Calculations on o-phosphorus pentoxide with GGA-PBEsol (remark: without LO-TO splitting) yield a highest phonon wavenumber at q = 0 (without LO–TO splitting) of 1336 1/cm.
With PBEsol+DMFT, we obtain for ScIrCoAl (space group F-43m) a largest local d moment surviving at long times in the paramagnet of 0.143 Bohr magnetons, a max. d-shell μ_inst of 1.412 Bohr magnetons and a mass enhancement m*/m of 1.296.